DFT results

## Rh [No. 225], adsorbed atomic H on the (111) surface, stepped (332) slab, no reconstruction, step type: B (close-packed, triangular microfacet), terrace width: 12.3 Å, coverage: 1 H per 8.0 Å of step, site: step, Rh coordination: 2 edge + 1 foot
RPBE on rescaled PBEsol geometries results
remark: not checked against measurements
relative energy ΔE with respect to the most favorable terrace site: 0.10 eV